Simulation summary

We ran r²SCAN+rVV10 on In_3/graphene (lowest total energy among the structures sampled, no cluster-surface reaction) (remark: this method missed its lab check) and found that its energy per atom to break the cluster up completely into isolated adatoms on the surface is 0.38 eV, its energy to remove one atom from the cluster as an isolated adatom is 0.70 eV and its Eb/n relative to isolated gas-phase atoms (positive = bound) is 1.24 eV.
We ran rev-vdW-DF2 on Mo5 adsorbed on the α-cristobalite SiO2(101) surface with 4.9 Si-H groups per nm² (lowest total energy among the structures sampled, no cluster-surface reaction) (remark: the same calculation in r2SCAN+rVV10 missed its lab check; rests on an intact structure that is metastable against reacting with the surface) and found that its energy per atom to break the cluster up completely into isolated adatoms on the surface is 3.40 eV, its energy to remove one atom from the cluster as an isolated adatom is 4.84 eV, its E_form per atom (vs. bulk metal) is 3.15 eV and its Eb/n relative to isolated gas-phase atoms (positive = bound) is 3.61 eV.
We ran r²SCAN+rVV10 on Al3 cluster on Cu(111) (lowest total energy among the structures sampled, no cluster-surface reaction) (remark: this method missed its lab check) and found that its energy per atom to break the cluster up completely into isolated adatoms on the surface is 0.27 eV, its energy to remove one atom from the cluster as an isolated adatom is 0.51 eV, its E_form per atom (vs. bulk metal) is 0.13 eV and its Eb/n relative to isolated gas-phase atoms (positive = bound) is 3.60 eV.
When a cluster of 3 copper atoms on the molybdenum (110) surface with half a monolayer of oxygen ordered (2×1) in threefold hollow sites (lowest total energy among the structures sampled, no cluster-surface reaction) is calculated with RPBE (remark: the same calculation in r2SCAN+rVV10 missed its lab check), the energy per atom to break the cluster up completely into isolated adatoms on the surface is 0.22 eV, the E_form per atom (vs. bulk metal) is 0.67 eV and the Eb/n relative to isolated gas-phase atoms (positive = bound) is 2.37 eV.